Mo1 S2 Te2 W1 (space group #187), neutral vacancy on the tungsten sublattice, simulation box of 24 atoms
functional: GGA-PBE
remark: doubtful: the moment doesn't fit the electron count, so bands are partly filled on this k-mesh
total spin moment ms of the cell: 1.191 μ_B
largest on-site spin moment: 0.143 μ_B

Al2 As3 Ga2 Sb1 (space group #115), germanium atom occupying an antimony lattice site, 1 in every 4 substituted
functional: DFT-LDA
remark: doubtful
total spin moment ms of the cell: 0.273 μ_B
largest on-site spin moment: 0.114 μ_B

strontium titanium oxide (space group #6), vanadium atom occupying a titanium lattice site, 1 in every 6 substituted
functional: GGA-PBEsol
total spin moment ms of the cell: 0.915 μ_B
largest on-site spin moment: 0.482 μ_B

S3 Se1 Ti1 Zr1 (space group #156), antimony atom occupying a zirconium lattice site, 1 in every 4 substituted
functional: r²SCAN+D3(BJ)
remark: doubtful
total spin moment ms of the cell: 0.125 μ_B
largest on-site spin moment: 0.020 μ_B

Al1 Ga2 N3 (space group #156), neutral vacancy on the aluminum sublattice (site 2 of 2), simulation box of 48 atoms
functional: WC
remark: doubtful
total spin moment ms of the cell: 2.985 μ_B

Al1 Ga2 O6 Sc1 (space group #146), zinc atom occupying a gallium lattice site (site 2 of 2), 1 in every 8 substituted
functional: optB88-vdW
total spin moment ms of the cell: 1 μ_B
largest on-site spin moment: 0.121 μ_B

Ga3 In1 Te4 (space group #156), arsenic atom occupying a tellurium lattice site (site 1 of 4), 25% As doping
functional: PBEsol+D3(BJ)
remark: doubtful
total spin moment ms of the cell: 0.000 μ_B
largest on-site spin moment: 0.000 μ_B

Co2 Ta1 (space group #227), platinum atom occupying a cobalt lattice site, 1 in every 16 substituted
functional: r²SCAN+rVV10
remark: doubtful
total spin moment ms of the cell: 22.95 μ_B

Ba1 F4 Pd1 (space group #140), neutral hydrogen at an interstitial site, simulation box of 24 atoms
functional: GGA-PBEsol
total spin moment ms of the cell: 0.999 μ_B
largest on-site spin moment: 0.829 μ_B

calcite CaCO3 (space group R-3c), neutral Ca vacancy, 40-atom cell
functional: r²SCAN
total spin moment ms of the cell: 2 μ_B
largest on-site spin moment: 0.149 μ_B

Ge1 Hg2 O4 (space group #70), neutral mercury on the germanium site, simulation box of 28 atoms
functional: PBE+D3(BJ)
total spin moment ms of the cell: 2 μ_B
largest on-site spin moment: 0.195 μ_B

In1 N4 Sc1 Y2 (space group #119), carbon atom occupying a nitrogen lattice site (next to 1 In, 2 Sc and 3 Y), 1 in every 16 substituted
functional: GGA-PBE
remark: doubtful
total spin moment ms of the cell: 0.405 μ_B
largest on-site spin moment: 0.113 μ_B

wurtzite cadmium(II) sulfide, antimony atom occupying a sulfur lattice site, 1 in every 18 substituted
functional: PBE+D3(BJ)
remark: doubtful
total spin moment ms of the cell: 1 μ_B

Al2 As1 In2 Sb3 (space group #25), titanium atom occupying an indium lattice site (next to 4 Sb), 25% Ti doping
functional: GGA-PBEsol
remark: doubtful: the moment doesn't fit the electron count, so bands are partly filled on this k-mesh
total spin moment ms of the cell: 0.875 μ_B
largest on-site spin moment: 0.712 μ_B

Al1 Ga1 O3 (space group #161), germanium atom occupying a gallium lattice site, 1 in every 8 substituted
functional: GGA-PBEsol
total spin moment ms of the cell: 0.925 μ_B
largest on-site spin moment: 0.293 μ_B

Ge1 O4 Si1 (space group #65), neutral fluorine at an interstitial site, simulation box of 24 atoms
functional: r²SCAN+rVV10
total spin moment ms of the cell: 1 μ_B
largest on-site spin moment: 0.598 μ_B

ZrRuO4 (space group Cmmm), Bi substituting for Ru, 1 in 4
functional: DFT-LDA
remark: doubtful: the moment doesn't fit the electron count, so bands are partly filled on this k-mesh
total spin moment ms of the cell: 1.228 μ_B
largest on-site spin moment: 1.094 μ_B

tetragonal SiS2 (space group I-42d), As substituting for S, 6.25% As
functional: DFT-LDA
total spin moment ms of the cell: 1 μ_B
largest on-site spin moment: 0.783 μ_B

Al1 N2 Sc1 (space group #156), neutral aluminum self-interstitial, simulation box of 36 atoms
functional: GGA-PBEsol
remark: doubtful
total spin moment ms of the cell: 1 μ_B

Ge1 Li6 Mo1 O8 (space group #3), neutral molybdenum on the lithium site (site 5 of 6), simulation box of 32 atoms
functional: SCAN
total spin moment ms of the cell: 1 μ_B
largest on-site spin moment: 1.126 μ_B

phenacite-type germanium(IV) nitride, neutral vacancy on the nitrogen sublattice (site 1 of 2), simulation box of 28 atoms
functional: optB86b-vdW
remark: doubtful
total spin moment ms of the cell: 0.446 μ_B
largest on-site spin moment: 0.052 μ_B

aktashite (Cu₆Hg₃As₄S₁₂), neutral arsenic on the sulfur site (site 4 of 4), simulation box of 25 atoms
functional: GGA-PBE
remark: doubtful
total spin moment ms of the cell: 0.447 μ_B
largest on-site spin moment: 0.062 μ_B

Hf4 Ni4 Pb1 Si3 (space group #215), neutral nickel on the hafnium site (site 2 of 2), simulation box of 24 atoms
functional: DFT-LDA
remark: doubtful: the moment doesn't fit the electron count, so bands are partly filled on this k-mesh
total spin moment ms of the cell: 2.108 μ_B
largest on-site spin moment: 0.757 μ_B

Ge2 N4 Si1 (space group #9), neutral vacancy on the germanium sublattice (site 2 of 2), simulation box of 28 atoms
functional: GGA-PBEsol
total spin moment ms of the cell: 3.999 μ_B
largest on-site spin moment: 0.485 μ_B